Computed values

With ωB97M-V/SMD//B3LYP-D4 with no outer waters, we obtain for aqueous [TiF3(OH)(H2O)2] (distorted octahedral, singlet) a lowest Ti–F Wiberg bond index of 0.72, a largest WBI among the Ti–F bonds of 0.77, a Wiberg bond index (WBI) between Ti and the hydroxo ligand of 1.06, a lowest Ti–H2O bond order (Wiberg) of 0.23 and a largest Ti–water Wiberg bond order of 0.27.